Calculated properties

[rev-vdW-DF2] YCuSb₂ (P4/nmm, tetragonal): near-Fermi-level density of states (DOS, window half-width ≈ 0.2 eV) = 0.303 states/eV per atom
[PBEsol] Au₃SnSb₂(100) (I4/mmm, tetragonal), slab thickness = 4.0 Å: near-Fermi-level density of states (DOS, window half-width ≈ 0.2 eV) = 0.411 states/eV per atom
[HSE06] LaPd2Ga (P63/mmc), (10-10) surface, 3.8 Å film: near-Fermi-level density of states (DOS, window half-width ≈ 0.2 eV) = 0.536 states/eV per atom
[PBEsol] Ni4Au2Si7, (001) film, about 8 Å thick, with Co for the outermost Ni: near-Fermi-level density of states (DOS, window half-width ≈ 0.2 eV) = 0.599 states/eV per atom